Q: What does DFT-PBE give for FeCoPtNi (space group Pmmm) (-1.6% biaxial strain in the (001) plane)?
A: The lattice constant a is 3.582 Å, the lattice constant b is 3.597 Å, the lattice constant c is 3.801 Å, the density is 12.49 g/cm³, the mean distance to the nearest neighbour is 2.538 Å and the shortest distance from Pt to its first shell of neighbours is 2.538 Å.

Task: estimate the DFT-PBEsol result for BaCaCu4O4 (space group I-4m2).
Answer: mean electron effective mass 0.37 m_e

Q: What does PET-MAD-S 1.6+D3(BJ) (machine-learned potential) give for Sn3S4Se2 (space group P-3m1) (P-3m1 order with 17% unlike pairs)?
A: The volume is 23.9 Å³/atom.

Q: What does PBEsol+D3(BJ) give for Na4SnO3 (space group Cc) (ε_biax = -2.4% in the (100) plane)?
A: The calculated smallest direct gap is 2.095 eV.